Calculations on one HF molecule in SiBCN glass (H atomic fraction 8%, model stoichiometry Si28B24N54C8H10) (one amorphous cell, at the diffusion path's bottleneck, nearest atom 2.05 Å from its center in the gas-free matrix, minimum penetrant–matrix distance H–N 2.08 Å) with rev-vdW-DF2 on r2SCAN+rVV10 geometries (remark: not checked against measurements; the glass is a bond-switching model; for the intact gas, which may also react with the glass; the gas reacts beyond the saddle) yield an activation energy for permeation, from the gas phase to the top of the easiest path through the glass of 0.05 eV and a percolation barrier for diffusion through the glass, measured from the deepest site of 0.75 eV.
With B2GP-PLYP-D3(BJ)//ωB97X-D3(BJ), we obtain for the gas-phase dissociative electron attachment e⁻ + InMe2(iPr) → InMe2 + iPr⁻ (remark: not checked against measurements) a 0 K thermochemical limit for the reaction of 2.60 eV.
Calculations on B(C)-O(C) in 4H-SiC (4H polytype, charge 0, spin 1/2, on the hexagonal site of C and the quasi-cubic site of C, about Cs symmetry, nucleus: Si with 4 C at 1.86 to 1.89 Å, 2.9 Å from the atom with the most spin, mean of 2 alike) with DFT-HSE06 yield a net unpaired spin inside the atomic Voronoi polyhedron of 0.026 electrons, a s contribution to the site's PAW-sphere spin magnetisation of 0.004 electrons, a PAW-sphere p spin population of the atom of 0.004 electrons and a d-orbital spin population in the atom's PAW sphere of 0.006 electrons.
Calculations on fluorinated α-Al2O3(0001) (15.3 bridging F/nm²) with adsorbed SiI4 (associative (non-dissociative) adsorption at 0.73 nm⁻²) with RPBE-D3//r2SCAN+rVV10 (remark: not checked against measurements) yield an electronic adsorption energy ΔE_ads, exothermic negative of -0.48 eV.